orthorhombic (Pca2_1) Hf0.5Zr0.5O2(001) ferroelectric capacitor with Cu(111) electrodes at zero bias, 8 cation planes thick, ordered alloy, fcc Cu strained to fit the film, abrupt single-domain model, polarization counted from cubic fluorite, polarized from bottom to top, with one O moved from the film's outermost layer into the electrode at the top interface, one per 79 Å², neutral cell by PBEsol with a finer k-mesh on r²SCAN+rVV10 geometries (remark: the same calculation in r2SCAN+rVV10 missed its lab check) → energy to move that O into the electrode 3.66 eV
a shorted capacitor of polar (Pca21) ZrO2 (001) between Ti-ended TiN(111) electrodes, 8 cation planes thick, rock-salt TiN strained to fit the film, abrupt single-domain model, polarization counted from cubic fluorite, polarized from bottom to top, with one O moved from the film's outermost layer into the electrode at the top interface, one per 80 Å², neutral cell by RPBE on r²SCAN+rVV10 geometries (remark: the same calculation in r2SCAN+rVV10 missed its lab check; an electrode reconstructed; the defect may be spread over several sites) → energy to move that O into the electrode -0.46 eV
a shorted capacitor of polar (Pca21) Hf0.5Zr0.5O2 (001) between V(110) electrodes, 8 cation planes thick, ordered alloy, bcc V strained to fit the film, abrupt single-domain model, polarization counted from cubic fluorite, polarized from bottom to top, with one O moved from the film's outermost layer into the electrode at the bottom interface, one per 79 Å², neutral cell by RPBE on r²SCAN+rVV10 geometries (remark: the same calculation in r2SCAN+rVV10 missed its lab check) → energy to move that O into the electrode 0.73 eV
short-circuited IrAl(110)/ZrO2(001)/IrAl(110) capacitor with a ferroelectric Pca2_1 film, 8 cation planes thick, CsCl-type IrAl strained to fit the film, abrupt single-domain model, polarization counted from cubic fluorite, polarized from bottom to top, with one O moved from the film's outermost layer into the electrode at the top interface, one per 80 Å², neutral cell by LDA on r²SCAN+rVV10 geometries (remark: the same calculation in r2SCAN+rVV10 missed its lab check) → energy to move that O into the electrode 2.96 eV
orthorhombic (Pca2_1) Hf0.5Zr0.5O2(001) ferroelectric capacitor with Ta(110) electrodes at zero bias, 8 cation planes thick, ordered alloy, bcc Ta strained to fit the film, abrupt single-domain model, polarization counted from cubic fluorite, polarized from bottom to top, with one O moved from the film's outermost layer into the electrode at the top interface, one per 79 Å², neutral cell by r²SCAN+rVV10 (remark: this method missed its lab check) → energy to move that O into the electrode 1.08 eV
metal-ferroelectric-metal stack of (001)-oriented Pca2_1 HfO2 and Si-terminated WSi2(001) at zero bias, 8 cation planes thick, tetragonal WSi2 strained to fit the film, abrupt single-domain model, polarization counted from cubic fluorite, polarized from bottom to top, with one O moved from the film's outermost layer into the electrode at the top interface, one per 52 Å², neutral cell by PBEsol on r²SCAN+rVV10 geometries (remark: the same calculation in r2SCAN+rVV10 missed its lab check) → energy to move that O into the electrode 4.18 eV
orthorhombic (Pca2_1) Hf0.5Zr0.5O2(001) ferroelectric capacitor with Hf(0001) electrodes at zero bias, 8 cation planes thick, ordered alloy, hcp Hf strained to fit the film, abrupt single-domain model, polarization counted from cubic fluorite, polarized from bottom to top, with one O moved from the film's outermost layer into the electrode at the bottom interface, one per 79 Å², neutral cell by r²SCAN+rVV10 (remark: this method missed its lab check; the electrode is strained by up to 5.1%) → energy to move that O into the electrode 0.18 eV